Calculated properties

| Crystal | Symmetry | System | Theory | Computed band gap [eV] |
|---|---|---|---|---|
| Ca1 Cu1 Mg5 Zn1 | C2/c, No. 15 | - | DFT-HSE06 | 0.00 |
| CsDyO2 | R-3m | - | OFR2 | 0.00 |
| BaNiGe2 | Cmcm | on the lattice of BaNiSn2 | HISS | 0.00 |
| Cu5 Ni1 Pt4 | P4/mmm, No. 123 | +2% biaxial (001) strain at constant perpendicular cell length | TM | 0.00 |